1. Cs<sub>2</sub>HgSn in Cmcm: r2SCAN meta-GGA calculated band gap 0.56 eV
2. CuTiO<sub>2</sub>(TeO<sub>3</sub>) in P2<sub>1</sub>/c: r2SCAN+rVV10 calculated band gap 1.24 eV
3. Cs3W2Br9 in P63/mmc: HSEsol calculated band gap 1.88 eV
4. CrSnSeO<sub>4</sub> in R-3m: r2SCAN+U+rVV10 calculated band gap 0.00 eV
5. Pd2AuGaO5 in Pmmm: r2SCAN meta-GGA calculated band gap 0.00 eV
6. GaTe2O4F3 in Pc: HSE06+D3 calculated band gap 4.99 eV
7. BiIn<sub>2</sub>Te<sub>4</sub> in I4/m: HSE06 hybrid DFT calculated band gap 0.95 eV
8. SnIrS<sub>4</sub> in Pbcm: r2SCAN meta-GGA calculated band gap 0.93 eV
9. PtAgC in P-1: r2SCAN meta-GGA calculated band gap 0.00 eV
10. AlTi<sub>2</sub>N<sub>3</sub> in P6<sub>3</sub>/mmc: r2SCAN meta-GGA calculated band gap 0.00 eV
11. Zn<sub>3</sub>Be<sub>2</sub>SiP<sub>2</sub>Se<sub>4</sub> in Cm: HSE06 hybrid DFT calculated band gap 2.50 eV
12. TaNbO4 in Pc: HSE06 hybrid DFT calculated band gap 1.09 eV
13. silver(I) bromide in P-42<sub>1</sub>m: HSE06 hybrid DFT calculated band gap 2.01 eV [observed: AgBr (Fm-3m): band gap = 2.6 eV (optical excitation energy)]
14. BaSr<sub>3</sub>Fe<sub>6</sub>O<sub>12</sub>Te<sub>2</sub> in C2/m: HSE06 hybrid DFT calculated band gap 2.39 eV
15. Ti2CuSn in P4/mmm: r2SCAN meta-GGA calculated band gap 0.00 eV
16. Li<sub>25</sub>MnO<sub>13</sub> in C2/m: HSE06 hybrid DFT calculated band gap 2.10 eV